First-principles data

At the r2SCAN+rVV10 with HSE06 band edges level, the W(110)/Ga2O3(010) (β-gallia type) interface (remark: the interface didn't stay intact) shows an n-type barrier height of 0.29 eV. Measurements on W on Ga2O3 (β) find a Schottky barrier for electrons of 1.05 eV (unintentionally doped, e-beam evaporated contact, ideality factor 2.68, I-V).
According to r2SCAN+rVV10 with HSE06 band edges, Cu3Au(100) on top of SrWO4(001) (remark: this method failed a lab check: a barrier's change between two metals on one substrate) has an n-type barrier height of 1.15 eV and a p-type barrier height of 4.80 eV.
According to r2SCAN with HSE06 band edges, a GdSi contact on c-BN(110) (remark: this method failed its lab check; 4f levels left out) has an n-type barrier height of 2.20 eV and a p-type barrier height of 3.58 eV.
At the r2SCAN with HSE06 band edges level, a RhO2 contact on InP(001) (remark: this method failed its lab check) shows an n-type barrier height of -0.03 eV and a p-type barrier height of 1.37 eV.